Calculated properties

Sr$_6$PdPt in Amm2 was studied in r2SCAN+rVV10, where its exfoliation energy (E$_{exf}$) equals 50.1 meV/Å^2, its exfoliation energy equals 272 meV atom⁻¹, its N(E$_F$) of the monolayer equals 0.70 per eV per atom, its work function difference ΔΦ between the two faces of the monolayer equals 0.01 eV and its layer thickness z$_{max}$ − z$_{min}$ from atomic coordinates equals 4.54 Å.
Within r2SCAN+rVV10, CeS$_3$ in Cmcm is found to have an exfoliation energy (E$_{exf}$) of 15.7 meV/Å^2, an exfoliation energy of 43 meV atom⁻¹, an exfoliation energy from a more stable stacking of 17.7 meV/Å^2 and a monolayer IP of 6.42 eV.
Within r2SCAN+rVV10, Cr2Se2IBr in Pmm2 is found to have an exfoliation energy (E$_{exf}$) of 15.6 meV/Å^2, an exfoliation energy of 48 meV atom⁻¹ and a work function difference ΔΦ between the two faces of the monolayer of 0.41 eV.
SrSb$_2$F$_{12}$ in P$\bar{1}$ was studied in r2SCAN+rVV10, where its exfoliation energy (E$_{exf}$) equals 17.6 meV/Å^2, its exfoliation energy equals 27 meV atom⁻¹ and its monolayer IP equals 11.22 eV.
Within r2SCAN+rVV10, ordered Zr$_{0.5}$Ti$_{0.5}$S$_3$ in Pm is found to have an exfoliation energy (E$_{exf}$) of 21.3 meV/Å^2, an exfoliation energy of 48 meV atom⁻¹, a work function difference ΔΦ between the two faces of the monolayer of 0.23 eV, a layer thickness z$_{max}$ − z$_{min}$ from atomic coordinates of 5.79 Å and a layer-to-layer distance in the crystal of 8.85 Å.
MnRhSe$_4$ in P2/m was studied in r2SCAN+rVV10, where its exfoliation energy (E$_{exf}$) equals 27.6 meV/Å^2, its exfoliation energy equals 104 meV atom⁻¹, its interlayer binding energy without relaxation of the isolated layer equals 36.1 meV/Å^2, its N(E$_F$) of the monolayer equals 0.51 per eV per atom and its work function W of the 2D sheet equals 5.63 eV.
Within r2SCAN+rVV10, CrSeS in P2$_1$/m is found to have an exfoliation energy (E$_{exf}$) of 28.2 meV/Å^2, an exfoliation energy of 96 meV atom⁻¹, a N(E$_F$) of the monolayer of 0.49 per eV per atom, a work function W of the 2D sheet of 6.08 eV and a net magnetisation M of the isolated layer of 2.18 μB per formula unit.
Within r2SCAN+rVV10, PaSnBr$_6$ in C2/m is found to have an exfoliation energy (E$_{exf}$) of 11.8 meV/Å^2, an exfoliation energy of 72 meV atom⁻¹ and a monolayer IP of 5.35 eV.
Within r2SCAN+rVV10, Ta3TeIBr6 in P3m1 is found to have an exfoliation energy (E$_{exf}$) of 15.2 meV/Å^2, an exfoliation energy of 63 meV atom⁻¹, a work function difference ΔΦ between the two faces of the monolayer of 0.72 eV, a layer thickness z$_{max}$ − z$_{min}$ from atomic coordinates of 3.84 Å and a layer strain upon isolation from the bulk of 0.0 %.
Ca$_2$GeBr$_6$ in P$\bar{3}$1m was studied in r2SCAN+rVV10, where its exfoliation energy (E$_{exf}$) equals 10.6 meV/Å^2, its exfoliation energy equals 53 meV atom⁻¹, its monolayer IP equals 6.97 eV and its single-layer electron affinity equals 2.90 eV.
Within r2SCAN+rVV10, BaSrCuZn in R3m is found to have an exfoliation energy (E$_{exf}$) of 37.2 meV/Å^2, an exfoliation energy of 157 meV atom⁻¹, an exfoliation energy from a more stable stacking of 37.6 meV/Å^2, a N(E$_F$) of the monolayer of 0.81 per eV per atom and a work function difference ΔΦ between the two faces of the monolayer of 0.07 eV.
Within r2SCAN+rVV10, C$_7$H$_4$BClF$_3$KO in P2$_1$/c is found to have an exfoliation energy (E$_{exf}$) of 12.2 meV/Å^2, an exfoliation energy of 8 meV atom⁻¹, a monolayer IP of 6.06 eV and a single-layer electron affinity of 3.04 eV.
TlTeF$_5$ in Pnma was studied in r2SCAN+rVV10, where its exfoliation energy (E$_{exf}$) equals 22.6 meV/Å^2, its exfoliation energy equals 45 meV atom⁻¹ and its monolayer IP equals 7.70 eV.
TaIrS$_4$ in Pmn2$_1$ was studied in r2SCAN+rVV10, where its exfoliation energy (E$_{exf}$) equals 21.2 meV/Å^2, its exfoliation energy equals 69 meV atom⁻¹, its monolayer IP equals 6.14 eV and its single-layer electron affinity equals 5.40 eV.
Within r2SCAN+rVV10, Pb8O5(PO4)2 in C2/m is found to have an exfoliation energy (E$_{exf}$) of 49.5 meV/Å^2, an exfoliation energy of 58 meV atom⁻¹ and an interlayer binding energy without relaxation of the isolated layer of 73.0 meV/Å^2.
Within r2SCAN+rVV10, Ta$_2$IrSe$_6$ in C2/m is found to have an exfoliation energy (E$_{exf}$) of 21.3 meV/Å^2, an exfoliation energy of 74 meV atom⁻¹, a N(E$_F$) of the monolayer of 0.16 per eV per atom, a work function W of the 2D sheet of 4.40 eV and a layer thickness z$_{max}$ − z$_{min}$ from atomic coordinates of 3.38 Å.
Within r2SCAN+rVV10, ordered ReTe$_{0.5}$Se$_{0.5}$S in P$\bar{1}$ is found to have an exfoliation energy (E$_{exf}$) of 20.9 meV/Å^2, an exfoliation energy of 69 meV atom⁻¹, a monolayer IP of 5.43 eV and a single-layer electron affinity of 4.42 eV.
Within r2SCAN+rVV10, PuIBr in C2/m is found to have an exfoliation energy (E$_{exf}$) of 13.6 meV/Å^2, an exfoliation energy of 66 meV atom⁻¹, a N(E$_F$) of the monolayer of 0.65 per eV per atom and a work function W of the 2D sheet of 4.00 eV.
BaSb$_2$O$_4$ in C2/m was studied in r2SCAN+rVV10, where its exfoliation energy (E$_{exf}$) equals 15.0 meV/Å^2, its exfoliation energy equals 32 meV atom⁻¹ and its monolayer IP equals 5.64 eV.
Within r2SCAN+rVV10, antimony oxysulfide in C2/m is found to have an exfoliation energy (E$_{exf}$) of 24.4 meV/Å^2, an exfoliation energy of 100 meV atom⁻¹ and a monolayer IP of 5.59 eV.
CaPbBr$_4$ in C2/m was studied in r2SCAN+rVV10, where its exfoliation energy (E$_{exf}$) equals 10.2 meV/Å^2, its exfoliation energy equals 55 meV atom⁻¹ and its exfoliation energy from a more stable stacking equals 10.6 meV/Å^2.
bismuth telluride in R3m was studied in r2SCAN+rVV10, where its exfoliation energy (E$_{exf}$) equals 18.6 meV/Å^2, its exfoliation energy equals 61 meV atom⁻¹ and its monolayer IP equals 5.56 eV.
Ba8Pd3As in R-3m was studied in r2SCAN+rVV10, where its exfoliation energy (E$_{exf}$) equals 34.3 meV/Å^2, its exfoliation energy equals 214 meV atom⁻¹, its exfoliation energy from a more stable stacking equals 34.6 meV/Å^2, its N(E$_F$) of the monolayer equals 1.06 per eV per atom and its work function W of the 2D sheet equals 2.46 eV.
Within r2SCAN+rVV10, Eu$_2$O(OH)$_2$ in P$\bar{3}$m1 is found to have an exfoliation energy (E$_{exf}$) of 20.5 meV/Å^2, an exfoliation energy of 34 meV atom⁻¹, an exfoliation energy from a more stable stacking of 31.6 meV/Å^2 and a work function W of the 2D sheet of 1.82 eV.
C$_8$H$_8$O$_4$Zn in P$\bar{1}$ was studied in r2SCAN+rVV10, where its exfoliation energy (E$_{exf}$) equals 11.6 meV/Å^2, its exfoliation energy equals 9 meV atom⁻¹, its monolayer IP equals 5.90 eV and its single-layer electron affinity equals 0.70 eV.
Within r2SCAN+rVV10, SrMnC in P4/nmm is found to have an exfoliation energy (E$_{exf}$) of 85.1 meV/Å^2, an exfoliation energy of 172 meV atom⁻¹, a N(E$_F$) of the monolayer of 0.33 per eV per atom, a work function W of the 2D sheet of 3.34 eV and a net magnetisation M of the isolated layer of 1.37 μB per formula unit.
NiPtBi in P-3m1 was studied in r2SCAN+rVV10, where its exfoliation energy (E$_{exf}$) equals 40.9 meV/Å^2, its exfoliation energy equals 96 meV atom⁻¹, its N(E$_F$) of the monolayer equals 0.46 per eV per atom, its work function W of the 2D sheet equals 3.92 eV and its net magnetisation M of the isolated layer equals 0.31 μB per formula unit.
Within r2SCAN+rVV10, Pb4Bi2S7 in R-3m is found to have an exfoliation energy (E$_{exf}$) of 17.7 meV/Å^2, an exfoliation energy of 20 meV atom⁻¹, a monolayer IP of 6.03 eV and a single-layer electron affinity of 5.19 eV.
MnTa$_2$Se$_6$ in C2/m was studied in r2SCAN+rVV10, where its exfoliation energy (E$_{exf}$) equals 24.3 meV/Å^2, its exfoliation energy equals 87 meV atom⁻¹, its N(E$_F$) of the monolayer equals 0.39 per eV per atom, its work function W of the 2D sheet equals 5.12 eV and its net magnetisation M of the isolated layer equals 3.89 μB per formula unit.
Y$_8$C$_3$N in R$\bar{3}$m was studied in r2SCAN+rVV10, where its exfoliation energy (E$_{exf}$) equals 119.6 meV/Å^2, its exfoliation energy equals 441 meV atom⁻¹, its N(E$_F$) of the monolayer equals 0.69 per eV per atom, its work function W of the 2D sheet equals 3.82 eV and its net magnetisation M of the isolated layer equals 2.36 μB per formula unit.
Sr$_2$NiZn in R3m was studied in r2SCAN+rVV10, where its exfoliation energy (E$_{exf}$) equals 45.2 meV/Å^2, its exfoliation energy equals 176 meV atom⁻¹, its N(E$_F$) of the monolayer equals 0.69 per eV per atom, its work function W of the 2D sheet equals 2.90 eV and its layer thickness z$_{max}$ − z$_{min}$ from atomic coordinates equals 3.95 Å.
Within r2SCAN+rVV10, BaSr2Pd2 in Cmc21 is found to have an exfoliation energy (E$_{exf}$) of 50.9 meV/Å^2, an exfoliation energy of 146 meV atom⁻¹, a N(E$_F$) of the monolayer of 0.34 per eV per atom, a work function W of the 2D sheet of 2.88 eV and a net magnetisation M of the isolated layer of 0.15 μB per formula unit.